Computed values

| Formula | System | Functional | Remark | Result |
|---|---|---|---|---|
| clean W(110) | reaction Mo(MeCp)(CO)2(NO) → O* + C8H7MoNO2* (Mo(MeCp)(CO)2(NO) = dicarbonyl(methylcyclopentadienyl)(nitrosyl)molybdenum) at a full inhibitor layer of bis(dimethylamino)dimethylsilane (bound by SiMe2(NMe2)2 → SiC4H12N* + C2H6N*; 1.3 per nm²), 1.48 nm² cell | r²SCAN+rVV10 | not checked against measurements; a spectator ligand has slipped on or left its metal; the inhibitors move aside, over an unknown barrier | ΔE$_{rxn}$ (separated reactants → adsorbed products) -3.94 eV |
| the reaction NiO(CH2CHCH2)* → Ni(CH2CHCH2)* + O* on Ni(111) | - | optB88-vdW//rev-vdW-DF2 | this method puts whole depositions too far uphill | reaction energy with each species adsorbed separately 0.12 eV |
| SiOCN (amorphous, 11 at% H, model formula Si$_{40}$O$_{40}$N$_{18}$C$_{10}$H$_{14}$) | reaction Si-O + HF → Si-F + H-O of one molecule with one Si-O bond, at one 1.65 Å bond picked for a low transition state, with the attacked Si bonded to 1 O, 2 N and 1 C, and the leaving O to 2 Si at an angle of 121° to the bond | PBE0-D3(BJ) on r²SCAN+rVV10 geometries | the same calculation in r2SCAN+rVV10 missed its lab check on reaction energies; the glass is a bond-switching model | energy of the product minus that of the free molecule plus the empty glass -0.15 eV |
| a-Si$_3$N$_4$ with 4.3 NH$_2$/nm² and 4.3 NH/nm² | reaction N-H* + RuCp2 → N-Ru(C5H5)* + CpH (RuCp2 = bis(cyclopentadienyl)ruthenium), 1.16 nm² cell | r²SCAN+rVV10 | not checked against measurements; its edge-sharing tetrahedra may be unusually reactive; one patch of a glass that a learned potential made; the slab has a lower form | ΔE$_{rxn}$ (separated reactants → adsorbed products) 0.98 eV; energy of the separated products relative to the separated reactants 1.96 eV; reaction energy for desorption of the gaseous product 0.98 eV |